- (Mg, Si)-codoped w-GaN with Mg on 16.7% and Si on 16.7% of cation sites, (0001) film, ε_xx = ε_yy = +2%, single SQS cell (Ga32Mg8Si8N48), single ferroelectric domain: r2SCAN (remark: not checked against measurements) piezoelectric coefficient e33 1.16 C m⁻², piezoelectric coefficient e31 -0.24 C m⁻², piezoelectric coefficient e15 -0.15 C m⁻², thin-film piezoelectric stress constant e31,f (clamped) -0.57 C m⁻²
- oxygen-deficient ferroelectric o-phase ZrO2 (Pca2_1), uncompensated, O-site vacancy fraction 3.12%, film orientation: (111), biaxial strain: -2%, cell: Zr32O62, single domain, long axis: 1, polarization direction (fluorite reference): 3: r2SCAN+rVV10 (remark: not checked against measurements) piezoelectric coefficient e33 -2.70 C m⁻², piezoelectric coefficient e31 -1.20 C m⁻², piezoelectric coefficient e32 -2.04 C m⁻², piezoelectric coefficient e15 -0.13 C m⁻², piezoelectric coefficient e24 0.73 C m⁻²
- wurtzite AlN with 8.33% In on the cation sublattice, the In atoms filling neighboring basal planes in turn, relaxed lattice, Al44In4N48 simulation cell, single ferroelectric domain: r2SCAN (remark: not checked against measurements) piezoelectric coefficient e33 1.37 C m⁻², piezoelectric coefficient e31 -0.57 C m⁻², piezoelectric coefficient e15 -0.33 C m⁻², thin-film piezoelectric stress constant e31,f (clamped) -0.95 C m⁻²
- (Mg, Si)-codoped w-AlN with Mg on 8.33% and Si on 8.33% of cation sites, (0001) film, ε_xx = ε_yy = -3%, single SQS cell (Al40Mg4Si4N48), single ferroelectric domain: r2SCAN (remark: not checked against measurements) piezoelectric coefficient e33 0.94 C m⁻², piezoelectric coefficient e31 -0.75 C m⁻², piezoelectric coefficient e15 -0.53 C m⁻², thin-film piezoelectric stress constant e31,f (clamped) -0.98 C m⁻²
- Y-doped polar orthorhombic ZrO2 (Pca2₁) with Y on 6.25% of cation sites and charge-compensating vacancies on 1.56% of O sites, biaxially strained (-2%) (111) film, one Zr30Y2O63 special quasi-random supercell, monodomain state, direction 1 the long axis and direction 3 the polar axis, with P measured from fluorite: PBEsol (remark: not checked against measurements) piezoelectric coefficient e33 -1.90 C m⁻², piezoelectric coefficient e31 -0.65 C m⁻², piezoelectric coefficient e32 -1.85 C m⁻², piezoelectric coefficient e15 -0.07 C m⁻², piezoelectric coefficient e24 0.84 C m⁻²
- polar orthorhombic (Pca21) ZrO2 with La on 6.25% of the cation sites and Nb on 6.25% of the cation sites, (001) film at -2% biaxial strain, one quasi-random Zr28La2Nb2O64 cell, single domain, axis 1 the long one and 3 along the polarization as counted from fluorite: PBEsol (remark: not checked against measurements) piezoelectric coefficient e33 -1.17 C m⁻², piezoelectric coefficient e31 -0.89 C m⁻², piezoelectric coefficient e32 -1.74 C m⁻², piezoelectric coefficient e15 -0.04 C m⁻², piezoelectric coefficient e24 1.06 C m⁻²
- wurtzite polymorph of ZnO, film orientation (0001), biaxial strain 0%, domain state: single: r2SCAN+rVV10 (remark: not checked against measurements) piezoelectric coefficient e33 1.33 C m⁻², piezoelectric coefficient e31 -0.67 C m⁻², piezoelectric coefficient e15 -0.53 C m⁻², thin-film piezoelectric stress constant e31,f (clamped) -1.38 C m⁻²
- polar orthorhombic (Pca21) HfO2 with Sc on 6.25% of the cation sites and compensating vacancies on 1.56% of the O sites, (001) film at -2% biaxial strain, one quasi-random Hf30Sc2O63 cell, single domain, axis 1 the long one and 3 along the polarization as counted from fluorite: LDA (remark: not checked against measurements) piezoelectric coefficient e33 -0.80 C m⁻², piezoelectric coefficient e31 -0.55 C m⁻², piezoelectric coefficient e32 -1.36 C m⁻², piezoelectric coefficient e15 0.04 C m⁻², piezoelectric coefficient e24 0.83 C m⁻²